r2SCAN gives RhMg₂Si (P6₃/mmc) a G-modulus of 66.7 GPa, an E of 164 GPa, a negative ratio of transverse to axial strain of 0.23, a D_calc of 4.47 g/cc, a bulk modulus of elasticity of 92.5 GPa and a universal elastic anisotropy index of 0.34.

r2SCAN+rVV10 predicts that H₂SO₄ (C2/c) has a stiffness matrix element C44 of 14.1 GPa, a stiffness matrix element C55 of 8.9 GPa, a stiffness matrix element C66 of 20.4 GPa, a stiffness matrix element C15 of 3.2 GPa, a stiffness matrix element C25 of -3.1 GPa and a stiffness matrix element C35 of -2.5 GPa.

r2SCAN+rVV10 predicts that ordered Y₂Se₀.₂₅S₀.₇₅ (R3̄m) has a worst-axis resistivity scaling figure of merit ρ0 × λ of 38.3 ×10⁻¹⁶ Ω m².

r2SCAN gives Ag4Te (I4/m) a bare Drude plasma energy of 3.43 eV, a lowest bare plasma energy over all polarisations of 2.91 eV, a lowest plasmon energy of 10.48 eV, an αs (opaque sample) of 45 %, a visible light transmission (VLT) through a 10 nm film of 22 % and a width of the energy range where the principal components of Re ε differ in sign of 0.00 eV.